First-principles data

Formula & System & Theory & Remark & Result \\
\hline
[Hf(OH)(H2O)7]³⁺(aq) & dodecahedral, S = 0 & ωB97M-V/SMD//B3LYP-D4 with no outer waters & - & HOMO energy -11.580 eV; LUMO energy (may be a diffuse state) 0.264 eV; continuum solvation energy -1907.9 kJ/mol; dipole moment (about the center of mass) 10.17 D \\
CH3CHCH2 adsorbed on the Si-terminated (112) surface of tetragonal MoSi2 & - & rev-vdW-DF2 & - & zero-point energy change on adsorption 0.05 eV; net Bader charge on the adsorbate -1.15 e; work function change on adsorption (one adsorbate per 1.24 nm²) -0.26 eV; highest harmonic wavenumber of the adsorbate 2989 cm-1 \\
organosilicate glass (SiCOH) with one methyl group to each Si (modelled as Si22C22O33H66) & one triplet O2 molecule, at one cell's lowest site, centred 2.71 Å from the nearest atom of the undisturbed glass, closest contact O to H 2.53 Å & rev-vdW-DF2 on r²SCAN+rVV10 geometries & not checked against measurements; the glass is a bond-switching model; the search can miss sites where the gas takes an electron or reacts & solution energy (from the free gas, negative if bound) -0.21 eV \\
AlCl3 adsorbed on bare Si(100), with buckled dimers (p(2×2)) & coverage 0.85 per nm², intact & r²SCAN+rVV10 & this method missed its lab check; counts from the monomer, though the vapour can be largely dimers & adsorption energy (negative if bound) -2.21 eV \\
interstitial O2 in amorphous InGaZnO_x (In:Ga:Zn = 2:3:1) & relative to O2 gas with E_F at the conduction band minimum, for a void-adjacent site whose q = 0 configuration is triplet O2 with neither O metal-bound & HISS & a learned potential made the glass; not checked against measurements, and a related check on crystals missed; without dispersion; one site in one model & formation energy (charge 0) 0.12 eV; formation energy (charge -1) -0.90 eV; formation energy (charge -2) -1.71 eV \\
reaction Ru(PhEt)(chd)* → Ru(PhEt)* + chd* on Ru(0001) precovered with 1.3 PhEt per nm² & 1.59 nm² cell, PhEt: ethylbenzene, chd: 1,3-cyclohexadiene & rev-vdW-DF2 & this method missed its lab check on clean surfaces' barriers; the path may rise further; any barrier to entering the layer is left out; only an estimate, as no saddle converged & energy of the transition state relative to the gas-phase reactant -0.39 eV \\
adlayer of EtCp on Al/Co-terminated CoAl(110) & simulation cell of 0.91 nm² in the surface plane & rev-vdW-DF2 & not checked against measurements; lies above a mixture of thinner and denser layers in rev-vdW-DF2 & mean formation energy per adsorbate (3.3 per nm², against CH4(g) and H2(g)) 6.05 eV \\
interstitial H in amorphous In-Ga-Zn oxide (In:Ga:Zn = 1:1:4) & - & DFT-HSE06 & a learned potential made the glass; not checked against measurements; some of its traps are shallow in r2SCAN, and may ionise in a larger cell & standard deviation over sites of the energy as a hydroxyl beside two trapped electrons less that as a hydride (charge -1) 0.39 eV \\